Task: estimate the r2SCAN+rVV10 shifted to the HSE06 gap result for HgAs [R-3m, no. 166].
Answer: refractive index extrapolated to infinite wavelength 3.81, ε_∞ 14.5, real refractive index (589 nm) 5.09, zero-frequency electronic birefringence Δn(0) 0.072, Δn at 589 nm 0.565 and direct absorption onset at α = 1 μm⁻¹ 1.44 eV